Simulation summary

orthorhombic VW in Imma / DFT-r2SCAN / C_abs/V of a small sphere in water (400–700 nm) 11 μm²/μm³ / C_abs/V of a small sphere in water (700–1350 nm) 4.3 μm²/μm³
orthorhombic BaZnOTe in Cmcm / r2SCAN+rVV10 / ⟨q_Bader⟩(Ba) 1.47 e / ⟨q_Bader⟩(Zn) 0.87 e / ⟨q_Bader⟩(O) -1.38 e / ⟨q_Bader⟩(Te) -0.96 e
Rb2TiHF7 in P21/m / r2SCAN with spin–orbit coupling / valence-band spin splitting Δ_v 0.00 meV / spin-splitting coefficient α_VB 0.00 eV Å / conduction-band spin splitting Δ_c 0.00 meV / conduction band spin splitting parameter α_c 0.00 eV Å
monoclinic Ti₃GaC in P2/m / DFT-r2SCAN / C_abs/V of a small sphere in water (400–700 nm) 13 μm²/μm³ / C_abs/V of a small sphere in water (700–1350 nm) 5.0 μm²/μm³
monoclinic Ba₆Sc₂Al₄O₁₅ in P2/c / DFT-r2SCAN / C46 5.3 GPa
orthorhombic Sr₄CoTaO₈ in Cmmm / DFT-HSE06 / calculated VBM–CBM gap 3.80 eV
BaLaAuSe3 in Cmcm / r2SCAN+rVV10 / modulus of the lanthanum nuclear quadrupole coupling e²Qq/h 16.5 MHz / max. NQR freq. (La) 3.50 MHz
Ti2Zn5Si in Pbam / DFT-r2SCAN / unscreened plasma frequency 3.74 eV / rms band velocity at the Fermi level 4.52 ×10⁵ m/s / ρ·λ 17.6 ×10⁻¹⁶ Ω m² / plasma frequency along the direction where it is lowest 3.34 eV / maximum Drude plasma frequency 4.42 eV / best-axis ρλ 12.5 ×10⁻¹⁶ Ω m²